First-principles data

r2SCAN+SOC predicts that Ga substituting for In in InAl4P3Sb2 (R3m) (1 in 4) has a substitution energy of -0.08 eV. r2SCAN+rVV10 gives Hg_Cu in stannite-type Cu2ZnGeTe4 (1 in 8) (remark: doubtful: it includes the strain energy of another functional's geometry) a substitution energy of 0.59 eV. r²SCAN gives Fe_Mo in MoN (P3m1, trigonal) (1 in 18) a substitution energy of -0.04 eV. GGA-PBEsol predicts that Cd_In (site 2 of 2) in In3Ga2AlAs6 (P2, monoclinic) (1 in 6) has a substitution energy of 0.78 eV. GGA-PBEsol gives Mo_W (15-fold site) in W3CoB3 (Cmcm, orthorhombic) (1 in 18) a substitution energy of -0.19 eV. r2SCAN+D3(BJ)-ATM predicts that S_Se (site 2 of 3) in SrPSe3 (P21/c, monoclinic) (1 in 24) has a substitution energy of -0.37 eV. rVV10 predicts that Se substituting for Br in RhTe6Br3 (R-3c) (1 in 12) has a substitution energy of 1.58 eV. GGA-PBEsol predicts that Fe_Pd in ScPtPdNi (Pmmm, orthorhombic) (1 in 8) has a substitution energy of 0.96 eV. r²SCAN predicts that Cd_Al in ZrIrNiAl (F-43m, cubic) (1 in 8) has a substitution energy of 1.41 eV. PET-OMat-S (machine-learned potential) predicts that As_Te (site 1 of 2) in Cu2ZnSiSTe3 (Cm, monoclinic) (1 in 12) has a substitution energy of 0.40 eV. GGA-PBEsol predicts that Ni substituting for Zn in chalcopyrite ZnSiAs2 (I-42d) (1 in 8) has a substitution energy of 0.92 eV. BEEF-vdW gives Zn substituting for Cu in KNaCuAs (P21/m) (1 in 8) (remark: doubtful: it includes the strain energy of another functional's geometry) a substitution energy of 0.60 eV.